formula & case & theory & remark & common logarithm of the high-pressure limiting rate coefficient in cm³ molecule⁻¹ s⁻¹ at 100 °C & common logarithm of the high-pressure limiting rate coefficient in cm³ molecule⁻¹ s⁻¹ at 200 °C & common logarithm of the high-pressure limiting rate coefficient in cm³ molecule⁻¹ s⁻¹ at 300 °C & common logarithm of the high-pressure limiting rate coefficient in cm³ molecule⁻¹ s⁻¹ at 400 °C \\
\hline
gas-phase reaction Ru(cyclo[CHCHCHCHN])(EtCp) + SiF(OSiH3)3 → Ru(cyclo[CHCHCHCHN])F + Si(OSiH3)3(cyclo[C(CH2CH3)CHCHCHCH]) & second reactant: a molecular model of a fluoride; surface modeled: silica & transition-state theory with Eckart tunneling on ωB97M-V//ωB97X-D3(BJ) & not checked against measurements; in ωB97M-V at 300 °C it's limited by the products' separation, so only an upper bound & -63.6 & -52.0 & -44.4 & -39.6 \\
gas-phase protolysis Ti(N(CH3)2)2Cl2 + HI → Ti(N(CH3)2)Cl2I + HN(CH3)2 & - & transition-state theory with Eckart tunneling on r2SCAN-D4//ωB97X-D3(BJ) & the same calculation in ωB97M-V missed its lab check on rates; overstated, as the saddle lies below the reactants & -10.3 & -10.9 & -11.3 & -11.6 \\
metathesis reaction MoO2Br2 + Ga(CH3)3 → MoO2(CH3)Br + Ga(CH3)2Br in the gas phase & - & transition-state theory with Eckart tunneling on ωB97M-V//ωB97X-D3(BJ) & not checked against measurements; overstated, as the saddle lies below the reactants & -16.5 & -16.3 & -16.1 & -16.0 \\
the gas-phase protolysis SiCl(CH3)3 + CH3CH2OH → Si(CH3)3(OCH2CH3) + HCl & - & transition-state theory with Eckart tunneling on ωB97M-V//ωB97X-D3(BJ) & this method missed its lab check on rates & -27.9 & -25.2 & -23.5 & -22.2 \\
gas-phase ligand exchange SiBr4 + Al(N(CH3)2)3 → SiBr3N(CH3)2 + Al(N(CH3)2)2Br & - & transition-state theory with Eckart tunneling on PW6B95-D3(BJ)//ωB97X-D3(BJ) & not checked against measurements & -16.6 & -16.5 & -16.3 & -16.2 \\
homogeneous gas reaction in which Ni(CO)3 oxidatively adds HF to afford NiHF(CO)3 & - & transition-state theory with Eckart tunneling on r2SCAN-D4//ωB97X-D3(BJ) & the same calculation in ωB97M-V missed its lab check on rates; may be far slower at low pressure & -31.4 & -27.3 & -24.7 & -22.8 \\
gas-phase conversion of In(CH3)3 to In(CH3CH2O)(CH3)2 via protonolysis by CH3CH2OH with release of CH4 & - & transition-state theory with Eckart tunneling on ωB97M-V//ωB97X-D3(BJ) & this method missed its lab check on rates & -19.3 & -18.5 & -17.9 & -17.4 \\
gas-phase conversion of MoF5 to Mo(NH2NH)F4 via protonolysis by N2H4 with release of HF & - & transition-state theory with Eckart tunneling on r2SCAN-D4//ωB97X-D3(BJ) & the same calculation in ωB97M-V missed its lab check on rates; overstated, as the saddle lies below the reactants & -9.4 & -9.7 & -10.5 & -11.1 \\
the gas-phase protolysis Cu(iPr-amd) + (CH3)2NNH2 → Cu(CH3N(CH3)NH) + HiPr-amd & HiPr-amd: N,N'-diisopropylacetamidine, iPr-amd: N,N'-diisopropylacetamidinate & transition-state theory with Eckart tunneling on r2SCAN-D4//ωB97X-D3(BJ) & the same calculation in ωB97M-V missed its lab check on rates; in ωB97M-V at 300 °C it's limited by the products' separation, so only an upper bound; overstated, as the saddle lies below the reactants & -11.9 & -11.2 & -10.7 & -10.4 \\
gas-phase reaction Ru(C2H5)Cp(CO)2 + Si(CH3)(OSiH3)3 → Ru(CH3)Cp(CO)2 + Si(OSiH3)3(CH2CH3) & second reactant: a molecular model of a methyl; surface modeled: a low-k organosilicate & transition-state theory with Eckart tunneling on ωB97M-V//ωB97X-D3(BJ) & not checked against measurements; part of the path wasn't followed, so the barrier may be higher; another path may be far faster & -57.4 & -48.9 & -43.4 & -39.5 \\
metathesis reaction RuH2(O)F2 + SiH4 → RuH3(O)F + SiH3F in the gas phase & - & transition-state theory with Eckart tunneling on r2SCAN-D4//ωB97X-D3(BJ) & not checked against measurements; a species has a lower, rearranged form & -16.4 & -15.8 & -15.3 & -15.0 \\
protolytic ligand substitution of Rh(CH2CHCH2)(CO)2(g) with CH3C(O)OH(g) that produces Rh(CH3C(O)O)(CO)2(g) and releases CH3CHCH2(g) & - & transition-state theory with Eckart tunneling on r2SCAN-D4//ωB97X-D3(BJ) & the same calculation in ωB97M-V missed its lab check on rates; part of the path wasn't followed, so the barrier may be higher & -19.9 & -19.0 & -18.4 & -17.9 \\
metathesis reaction Pt(CH3)2(CO)2 + SiCl(CH3)3 → Pt(CH3)Cl(CO)2 + Si(CH3)4 in the gas phase & - & transition-state theory with Eckart tunneling on PBE0-D3(BJ)//ωB97X-D3(BJ) & not checked against measurements & -43.5 & -37.7 & -33.8 & -31.1 \\
gas-phase conversion of Sn(CH3)Cl3 to SnCl4 via protonolysis by HCl with release of CH4 & - & transition-state theory with Eckart tunneling on PBE0-D3(BJ)//ωB97X-D3(BJ) & the same calculation in ωB97M-V missed its lab check on rates & -31.8 & -28.0 & -25.5 & -23.6 \\
gas-phase conversion of HfCl4 to Hf(CH3S)Cl3 via protonolysis by CH3SH with release of HCl & - & transition-state theory with Eckart tunneling on r2SCAN-D4//ωB97X-D3(BJ) & the same calculation in ωB97M-V missed its lab check on rates & -20.7 & -19.3 & -18.3 & -17.6 \\
addition reaction WOF4 + HBr → W(OH)BrF4 in the gas phase & - & transition-state theory with Eckart tunneling on PBE0-D3(BJ)//ωB97X-D3(BJ) & not checked against measurements; may be far slower at low pressure & -23.5 & -21.3 & -19.9 & -18.8 \\
gas-phase reaction VOCl3 + SiH3N(CH3)2 → VO(N(CH3)2)Cl2 + SiH3Cl & - & transition-state theory with Eckart tunneling on r2SCAN-D4//ωB97X-D3(BJ) & not checked against measurements & -19.7 & -18.9 & -18.4 & -18.0 \\
the gas-phase abstraction Ir(acac)3 + OH → Ir(CH3C(O)CHC(CH2)O)(acac)2 + H2O & acac: acetylacetonate & transition-state theory with Eckart tunneling on PW6B95-D3(BJ)//ωB97X-D3(BJ) & not checked against measurements & -11.2 & -11.6 & -11.7 & -11.9 \\
gas-phase ligand exchange MoCp2Cl2 + Si2H6 → MoHCp2Cl + SiH3SiH2Cl & - & transition-state theory with Eckart tunneling on r2SCAN-D4//ωB97X-D3(BJ) & not checked against measurements & -33.7 & -29.8 & -27.2 & -25.4 \\
the gas-phase protolysis PtCl2(CO)2 + H2O2 → Pt(OOH)Cl(CO)2 + HCl & - & transition-state theory with Eckart tunneling on ωB97M-V//ωB97X-D3(BJ) & this method missed its lab check on rates & -24.3 & -22.3 & -21.0 & -20.0 \\
the gas-phase protolysis Hf(CH3O)2(OH)2 + H2O → Hf(CH3O)(OH)3 + CH3OH & - & transition-state theory with Eckart tunneling on PBE0-D3(BJ)//ωB97X-D3(BJ) & the same calculation in ωB97M-V missed its lab check on rates; overstated, as the saddle lies below the reactants & -12.7 & -13.0 & -13.2 & -13.3 \\
gas-phase oxidative addition of H2O to the rhodium complex Rh(hfac)(CO)2, yielding RhH(hfac)(OH)(CO)2 & hfac: hexafluoroacetylacetonate & transition-state theory with Eckart tunneling on r2SCAN-D4//ωB97X-D3(BJ) & the same calculation in ωB97M-V missed its lab check on rates; may be far slower at low pressure & -33.9 & -29.5 & -26.5 & -24.4 \\
the gas-phase ligand exchange Rh(acac)(cod) + SiCl4 → Rh(cod)Cl + SiCl3OC(CH3)(CHC(CH3)(O)) & acac: acetylacetonate, cod: 1,5-cyclooctadiene & transition-state theory with Eckart tunneling on PW6B95-D3(BJ)//ωB97X-D3(BJ) & not checked against measurements & -21.8 & -20.5 & -19.7 & -19.1 \\
the gas-phase protolysis WH(O)Cl3 + H2 → WH2(O)Cl2 + HCl & - & transition-state theory with Eckart tunneling on PBE0-D3(BJ)//ωB97X-D3(BJ) (ωB97X-V for some structures) & the same calculation in ωB97M-V missed its lab check on rates & -26.9 & -23.8 & -21.7 & -20.3 \\
gas-phase conversion of WO(OH)2Cl2 to WO(OH)3Cl via protonolysis by H2O with release of HCl & - & transition-state theory with Eckart tunneling on ωB97M-V//ωB97X-D3(BJ) & this method missed its lab check on rates & -14.5 & -14.3 & -14.2 & -14.1 \\
the gas-phase silylation VCl4 + SiH4 → V(SiH3)Cl3 + HCl & - & transition-state theory with Eckart tunneling on PW6B95-D3(BJ)//ωB97X-D3(BJ) & not checked against measurements & -33.9 & -29.3 & -26.2 & -24.1 \\
metathesis reaction HfF4 + SiH2I2 → HfF3I + SiH2FI in the gas phase & - & transition-state theory with Eckart tunneling on CCSD(T)//ωB97X-D3(BJ) & not checked against measurements; its basis overbinds saddles with such heavy atoms, so the barrier is probably too low & -19.5 & -18.5 & -17.8 & -17.3 \\
the gas-phase abstraction Ga(C2H5)3 + CF3 → Ga(C2H4)(C2H5)2 + CHF3 & - & transition-state theory with Eckart tunneling on PBE0-D3(BJ)//ωB97X-D3(BJ) & - & -16.3 & -16.0 & -15.7 & -15.5 \\
the gas-phase addition Nb((CH3)3CN)(N(CH3)2)3 + BCl3 → Nb(BCl2NC(CH3)3)(N(CH3)2)3Cl & - & transition-state theory with Eckart tunneling on r2SCAN-D4//ωB97X-D3(BJ) & not checked against measurements; overstated, as the saddle lies below the reactants; may be far slower at low pressure & -15.4 & -15.5 & -15.5 & -15.4 \\
metathesis reaction InH2F + SiH4 → InH3 + SiH3F in the gas phase & - & transition-state theory with Eckart tunneling on r2SCAN-D4//ωB97X-D3(BJ) & not checked against measurements; overstated, as the saddle lies below the reactants & -12.9 & -12.8 & -12.7 & -12.6 \\
the gas-phase protolysis TiCpCl3 + HI → TiCpCl2I + HCl & - & transition-state theory with Eckart tunneling on ωB97M-V//ωB97X-D3(BJ) & this method missed its lab check on rates & -24.9 & -22.6 & -21.1 & -20.1 \\
gas-phase conversion of Ta(CH3)3Cl2 to Ta(HCOO)(CH3)3Cl via protonolysis by HCOOH with release of HCl & - & transition-state theory with Eckart tunneling on r2SCAN-D4//ωB97X-D3(BJ) & the same calculation in ωB97M-V missed its lab check on rates & -14.6 & -14.6 & -14.6 & -14.6 \\